Calculated properties

Crystal & Symmetry & Case & observed & Method & Result \\
\hline
Hf1 Pt1 S1 Se3 & No. 8 & - & - & LMBJ & calculated E$_{g}$^dir 1.523 eV \\
Al4 As10 Ga2 In1 Sc3 & No. 5 & - & - & HSE06 & calculated E$_{g}$^dir 1.730 eV \\
Cd1 Rb2 Sn1 Te4 & No. 121 & - & - & PBEsol & calculated E$_{g}$^dir 1.007 eV \\
C$_{6}$H$_{11}$I$_{3}$N$_{2}$O & No. 14 & under an applied pressure of 2 GPa & - & HSE06 & calculated E$_{g}$^dir 3.002 eV \\
La2SiO5 & C2/c & -1.5% biaxial strain in the (001) plane & - & HSE06 & calculated E$_{g}$^dir 5.592 eV; hole effective mass (harmonic mean over directions) 2.168 m0 \\
Au2ZnSiSeTe3 & P1 & - & - & HSE06 & calculated E$_{g}$^dir 1.288 eV \\
Cs2 H6 Ni1 Pd1 & No. 164 & - & - & HSE06 & calculated E$_{g}$^dir 0.951 eV; hole effective mass (harmonic mean over directions) 0.467 m0; G$_{Hill}$ 9.62 GPa; Hill-averaged Young's modulus 25.37 GPa; elastic stiffness constant C$_{11}$ 31.52 GPa; elastic stiffness constant C$_{12}$ 13.37 GPa \\
Sr2TiPbO6 & R3 & on the lattice of Sr2ZrPbO6 & - & CAM-B3LYP & calculated E$_{g}$^dir 5.878 eV \\
As2 S1 Te2 & No. 10 & - & - & r2SCAN+D3(BJ) & calculated E$_{g}$^dir 0.350 eV \\
Ga1 In1 Na2 Se4 & No. 82 & - & - & HSE06 & calculated E$_{g}$^dir 2.619 eV; hole effective mass (harmonic mean over directions) 0.559 m0 \\
Hf3Sn2S3Se7 & P3m1 & - & - & HSE06 & calculated E$_{g}$^dir 1.681 eV \\
Be1 Hg3 S4 & No. 215 & under an applied pressure of 2 GPa & - & DSH & calculated E$_{g}$^dir 1.671 eV; optical transition energy (median) 5.844 eV \\
Cl4 Ga1 Hg1 & No. 2 & under an applied pressure of 4 GPa & - & evGW@r2SCAN & calculated E$_{g}$^dir 5.369 eV \\
Hg1 Mg3 S3 Te1 & No. 160 & - & - & PBEsol+D3 & calculated E$_{g}$^dir 0.280 eV \\
Bi1 Li1 O3 & No. 161 & in the unit cell of LiNbO$_{3}$ & unstrained Bi1 Li1 O3 (Pccn): optical gap = 1.8 eV (diffuse reflectance) & GW (G0W0@PBEsol) & calculated E$_{g}$^dir 2.149 eV \\
Al1 Ir1 Li1 Nb1 & No. 216 & - & - & MVS & calculated E$_{g}$^dir 1.284 eV \\
PdN2F14 & I4/m & +3% biaxial strain in the (001) plane & - & DD-RSH-CAM & calculated E$_{g}$^dir 9.649 eV \\
Li4Sr4Bi3Sb & I4mm & +1.5% uniaxial strain along [100] & - & HSE06 & calculated E$_{g}$^dir 1.200 eV; hole effective mass (harmonic mean over directions) 0.210 m0; ΔE vs. the undeformed cell 1.139 meV/atom; longitudinal stress in uniaxial tension (+) or compression (−) 0.827 GPa \\
H4 Pb1 & No. 15 & - & - & DD-r2SCANH & calculated E$_{g}$^dir 6.808 eV \\
F6 N1 Nb1 O2 & No. 12 & - & - & HSE06+D3(BJ) & calculated E$_{g}$^dir 5.996 eV \\
As1 O8 Sc2 V1 & No. 38 & biaxially strained by +2.25% in the (001) plane, cell otherwise fixed & - & HSE06 & calculated E$_{g}$^dir 4.967 eV; optical transition energy (median) 9.473 eV; mean in-plane normal stress in the tension-positive convention 5.032 GPa \\
Sb1 Se2 & No. 12 & ε$_{biax}$ = +2% in the (001) plane & - & r2SCAN+D3(BJ) & calculated E$_{g}$^dir 0.895 eV \\
cinnabar CdTe & - & +1.5% shear, axes [11$\bar{2}$0] and [1$\bar{1}$00] & unstrained CdTe (zincblende, F-43m): band gap = 1.43 eV (298 K) & AM05 & calculated E$_{g}$^dir 0.236 eV \\
O3 W1 & No. 113 & [001] axis strained uniaxially by -1.6% & unstrained O3 W1 (P21/c): smallest direct gap = 3.5 eV (direct optical gap, photoelectrochemical) & optB88-vdW & calculated E$_{g}$^dir 1.333 eV \\